Formula	Case	Method	Remark	¹¹⁵In quadrupolar coupling constant C_Q [MHz]	Asymmetry parameter η of the electric field gradient tensor
a-InGaZnO4	In atom (bonded to 5 O; 3.49 Å from the defect) at interstitial H (charge -1; as H on metal; nearest metals Zn at 1.7 Å, Zn at 1.7 Å, Ga at 2.8 Å, Zn at 3.4 Å and Ga at 3.5 Å)	r2SCAN	such values missed their lab check, which had only other elements; a learned potential made the glass; usually not the lowest form at this charge; includes a lasting rearrangement of the glass	268	0.26